DFT results

IrPdRu₂Si₂ (P6̄m2), same cell size and shape as Ru₂PdNiSi₂
functional: DFT (LDA)
electronic density of states near the Fermi level (within about 0.2 eV): 0.826 states/eV per atom

NbTaS₂Se₂, nanosheet, ε_biax = +1.6% in plane
functional: DFT-PBE
electronic density of states near the Fermi level (within about 0.2 eV): 0.529 states/eV per atom

ordered CuS₀.₅Se₀.₅ (P4mm)
functional: DFT (LDA)
electronic density of states near the Fermi level (within about 0.2 eV): 0.662 states/eV per atom
average Fermi velocity: 4.453 10⁵ m/s
G_H: 19.36 GPa
modulus of elasticity (Hill average): 51.89 GPa
elastic constant C11: 94.12 GPa
elastic constant C12: 51.70 GPa

La2CuTiS6 (Fm-3m)
functional: DFT-PBEsol
electronic density of states near the Fermi level (within about 0.2 eV): 0.292 states/eV per atom